Computed values

r2SCAN+rVV10 gives the (11-20) surface of Rb4CaBr6 (R-3c) (ending in 2 Rb over 2 Br) an outer atoms move out from slab middle (Rb) of -0.23 Å.
r²SCAN gives the (100) surface plane of γ-Mo4O11 (Pnma) (terminated by a half layer of O over MoO) an outer atoms move out from slab middle (O) of 0.49 Å.
r²SCAN gives the (010) surface of Mg2Cu (Fddd) (ending in half a plane of Mg2Cu2 over Mg) an outer atoms move out from slab middle (Mg) of -0.12 Å and an outer atoms move out from slab middle (Cu) of -0.30 Å.
r²SCAN predicts that the (010) surface plane of SrPO3F (P2_1/c) (terminated by O over O) has an outer atoms move out from slab middle (O) of -0.11 Å.
r²SCAN gives the (100) surface plane of SrZnV2O7 (P2_1/c) (terminated by O over O and SrZnVO2) an outer atoms move out from slab middle (O) of -0.08 Å.
r²SCAN predicts that the (10-1) surface of GaRuO4 (P21/c) (ending in 2 O over GaRu) has an outer atoms move out from slab middle (O) of 0.08 Å.
r2SCAN+rVV10 predicts that the (210) surface plane of rocksalt CaSe (Fm-3m) (terminated by CaSe over CaSe) has an outer atoms move out from slab middle (Ca) of -0.15 Å and an outer atoms move out from slab middle (Se) of 0.06 Å.
r²SCAN gives the (0001) surface plane of hexagonal Co3N (terminated by a half layer of N over 3 Co) an outer atoms move out from slab middle (N) of -0.17 Å.
r²SCAN gives the (101) surface plane of HfRh4Zn2Ga (P4/mmm) (terminated by a half layer of Zn over Rh) an outer atoms move out from slab middle (Zn) of -0.11 Å.
r²SCAN gives the (110) surface plane of orthorhombic LaInO3 (terminated by O (out of LaO) over a half layer of O, La (out of LaO) and O) an outer atoms move out from slab middle (O) of -0.14 Å.
r²SCAN gives the (10-11) surface plane of hexagonal CuS (terminated by CuS over Cu) an outer atoms move out from slab middle (Cu) of -1.25 Å and an outer atoms move out from slab middle (S) of -0.45 Å.
r²SCAN predicts that the (010) surface plane of Ca2Ga2O5 (Ima2) (terminated by a half layer of O over O) has an outer atoms move out from slab middle (O) of -0.30 Å.